DFT results

- As2SSe2 (space group R-3m), uniaxial strain ε = +2.4% along [11-20]: r²SCAN+D3(BJ) effective mass of electrons 0.15 mₑ
- LiHg2TlS4 (space group I-42m): SG4 effective mass of electrons 0.10 mₑ
- Ga2Al3B3N8 (space group P-6m2): rev-vdW-DF2 effective mass of electrons 0.72 mₑ
- N (nitrogen) (space group Immm), P = 1.5 GPa: LDA (remark: doubtful: it relaxed to a cell whose proportions differ from the given one's by over 8%) effective mass of electrons 1.24 mₑ
- RbTlCu2H4 (space group F-43m), lattice parameters set to RbKCu2H4 values: r²SCAN-L effective mass of electrons 0.40 mₑ
- SeO2Cl2 (space group Fdd2): GLLB-SC effective mass of electrons 0.88 mₑ
- Ca3MgO12 (space group C2): optB88-vdW effective mass of electrons 1.90 mₑ
- CCl3F3Si (space group C2/m): vdW-DF-C09 effective mass of electrons 2.30 mₑ
- C2H6Zn (space group P2_1/c), P = 2 GPa: mTASK effective mass of electrons 0.95 mₑ
- InGaAl3Sb5 (space group Cm), +1.6% biaxial strain parallel to (001): r²SCAN (remark: doubtful) effective mass of electrons 0.07 mₑ
- C10H4I2N4S4 (space group P2_1/c): rVV10 effective mass of electrons 1.31 mₑ
- Tl2SeCl4Br2 (space group I4/mmm), -3% biaxial strain parallel to (001): r²SCAN effective mass of electrons 0.51 mₑ
- ZrGeSiN4 (space group Imma), -0.5% biaxial strain parallel to (001): r²SCAN effective mass of electrons 0.41 mₑ
- CdGe2Br6 (space group C2/m), lattice parameters set to PbGe2Br6 values: rev-vdW-DF2 effective mass of electrons 0.53 mₑ
- AgCNO (space group Pnnm): PBEsol effective mass of electrons 0.81 mₑ
- C18H8N4O2 (space group C2/m), P = 1 GPa: HSE06+D3(BJ) (remark: doubtful) effective mass of electrons 1.29 mₑ
- Sr2Nb2O7 (space group Cmc21), -3% uniaxial strain along [100]: PBEsol effective mass of electrons 1.17 mₑ
- TeAsBr (space group C2/m): rev-vdW-DF2 effective mass of electrons 0.21 mₑ
- Cs2SiF6 (cesium hexafluorosilicate) (space group Fm-3m): TM effective mass of electrons 0.52 mₑ
- Rb8AgAuBr6 (space group Immm), on the lattice of Cs8AgAuBr6: PBEsol effective mass of electrons 0.59 mₑ
- OsTlBr6 (space group R-3m), uniaxial strain ε = +1.5% along [11-20]: PBEsol (remark: doubtful: the result may have an error that comes from the set-up or the analysis) effective mass of electrons 1.00 mₑ
- C2F3N (space group P2_1/c), P = 1.5 GPa: r²SCAN+D3(BJ) (remark: doubtful) effective mass of electrons 2.94 mₑ
- BaSrGa2F10 (space group C2): PBEsol effective mass of electrons 0.60 mₑ
- BaZrN2 (space group P4/nmm), +3% uniaxial strain along [001]: r²SCAN+rVV10 effective mass of electrons 0.33 mₑ
- C6H8B2Te4 (space group P-1), at 2 GPa: r²SCAN+D3(BJ) effective mass of electrons 0.88 mₑ
- Ba5BiPO2 (space group Cm): HSE06 effective mass of electrons 0.78 mₑ
- LiLa2FeO6 (space group R-3), uniaxial strain ε = +1.5% along [0001]: r²SCAN (remark: not the ground state) effective mass of electrons 1.51 mₑ
- Sr2TaNbN2O4 (space group P4cc): r²SCAN effective mass of electrons 0.58 mₑ
- Na2TlNbO4 (space group I-42m), +1% biaxial strain parallel to (110): HSE06 effective mass of electrons 0.64 mₑ
- C7H3F2N (space group P2_1/m), P = 3 GPa: r²SCAN+D3(BJ) (remark: doubtful) effective mass of electrons 2.02 mₑ
- ZnHF (space group Pmn2_1): PBEsol effective mass of electrons 0.31 mₑ
- CuAg2NbS3Te (space group Cc): PBEsol effective mass of electrons 1.12 mₑ